First-principles data

## ScMgZrNb₂Al₅ [R3̄m]
r2SCAN results
mean E_vac for a set of vacancies: 1.88 eV

## Ta₂CdC(0001) slab [P3̄m1]
PBEsol results
surface energy: 0.79 J/m^2

## LiAl4Sb4Br [Pmn21]
r2SCAN+rVV10 results
ΔHf: -0.47 eV per atom

## PaCo₂Al(100) slab [Fm3̄m]
r2SCAN results
remark: perhaps lowered by a distortion
surface energy: 1.50 J/m^2

## K₆Sn₂SiS₉ [Pnma]
HSE06 results
calculated band gap: 1.82 eV

## K₄Ba₄Bi₄HfSn₃O₂₄ [I4mm]
r2SCAN results
density: 7.09 g/cm^3
signed distance to the hull of all other phases (positive above): 25 meV/atom
cohesive energy (E_coh): 4.63 eV per atom

## Ba₄SiN₄ [P4̄3n]
r2SCAN+rVV10 results
ΔHf: -0.93 eV per atom

## Nb7Zn2C6 [R-3m]
PBEsol results
magnetic moment per atom: 0.00 μB per atom

## Sc₅Hf₅C₂N₈ [Cmmm]
r2SCAN results
ΔHf: -1.92 eV per atom

## CaMgS₂ [I4₁/amd]
r2SCAN results
density: 2.60 g/cm^3
signed distance to the hull of all other phases (positive above): 47 meV/atom
cohesive energy (E_coh): 4.45 eV per atom

## CuZn₂AlSe₄(110) slab [I4̄2m]
r2SCAN results
surface energy: 0.47 J/m^2

## TiIrGe [F4̄3m]
r2SCAN results
atomic volume: 17.3 Å^3/atom

## NiIrGe₂ [P2₁]
r2SCAN+rVV10 results
ΔHf: -0.14 eV per atom

## Tc3Co [R-3m]
r2SCAN results
modulus of rigidity (G): 142 GPa
Young's modulus: 365 GPa

## V₂W₂O₁₁ [Pnma]
r2SCAN results
density: 4.99 g/cm^3
signed distance to the hull of all other phases (positive above): 105 meV/atom
cohesive energy (E_coh): 6.05 eV per atom

## NaBaLaSiO₅ [Ima2]
r2SCAN results
ΔHf: -3.12 eV per atom